[DD-RSH-CAM] GaAlSb2 (space group P-4m2), interstitial P, an ordered alloy: dNN(P–Ga) at q = +1 = 2.28 Å, dNN(P–Ga) at q = 0 = 2.35 Å, dNN(P–Ga) at q = -1 = 2.32 Å